We ran r2SCAN molecular dynamics on one impact of a neutral 25 eV Ar atom on initially bare monoclinic HfO2(-111), after adding 5.3 HF per nm² (incident along the normal, on a line that passes 1.68 Å from H 0.8 Å below the top and 1.51 Å from O 1.7 Å below the top, slab at 0 K) (remark: the total energy wasn't well conserved; one trajectory, not a mean) and found that its residual kinetic energy of the retained atoms when the run ends at 297 fs is 4.96 eV, its final ΔE_pot (t = 297 fs) is 6.85 eV and its cumulative energy removed by heat-bath damping at the end of the run (t = 297 fs) is 3.23 eV.